Computed values

We ran DFT-PBEsol on Zr₃NiO [Cmcm, no. 63] and found that its lowest optical phonon at the zone centre (negative if imaginary) is 88.72 cm⁻¹.

When K2CaCdBiSb [I212121] is calculated with HISS, the bulk modulus is 22 GPa.

When ScLu2AlO6 [C2/m] (on the lattice of ScIn2AlO6) is calculated with DD-r²SCANH, the calculated band gap is 6.6 eV.

We ran DFT (r2SCAN) on Nb₂W₅ [R3̄m, no. 166] ((0001) in-plane biaxial strain of -0.5%) and found that its calculated band gap is 0.0 eV.